Computed values

* Cl + Ar system (two neutral atoms in free space), energies in the center-of-mass system, collision at zero impact parameter, lowest state found: scalar-relativistic MP2 (remark: not checked against measurements) classical turning point at 1000 eV 0.4473 angstrom
* elemental silicon, Pt_Si–C_Si, charge -1, spin 1/2, about Cs symmetry, nucleus: C with 3 Si at 1.93 Å and 1 Pt at 2.19 Å, part of the defect, 2.19 Å from the atom with the most spin: r2SCAN on HSE06 geometries N↑ − N↓ in the atom's Voronoi cell 0.021 electrons